Calculated properties

Compound	Case	Functional	Remark	Result
antipolar orthorhombic (Pbca) HfO2 co-doped with 3.12 cat.% Gd and 3.12 cat.% Nb	cell and ions relaxed to zero stress, single Hf30GdNbO64 SQS cell	r2SCAN+rVV10	-	mean atomic charge of Gd from Bader analysis 2.21 e; mean atomic charge of Hf from Bader analysis 2.73 e; mean atomic charge of Nb from Bader analysis 2.88 e; mean atomic charge of O from Bader analysis -1.36 e
am-InGaZnO4 with a surface OH concentration of 6.9 per nm²	surface O atom (bonded to Zn and Ga, and to Ti of the adsorbate; 0.6 Å below the adsorbate-free surface's top heavy atom) beside the adsorbed product of the step O-H* + Ti(NMe2)4 → O-Ti(NMe2)3* + HNMe2, surface coverage 0.86 nm⁻²	PBEsol ΔSCF on r2SCAN+rVV10 geometries	its lab check passed, but had no case like this; one small patch, and a learned potential made the glass; the surface is metastable, as it has a lower form; the product may have lower forms	BE(O 1s) relative to E_vac of the surface prior to adsorption (single-line experimental calibration) 534.58 eV; O 1s chemical shift referenced to the substrate's own O 1s line -0.07 eV